Computed values

With MACE-MPA-0 (machine-learned potential), we obtain for Y₃Te₂S₂ in C2/m an enthalpy of formation of -1.7 eV per atom.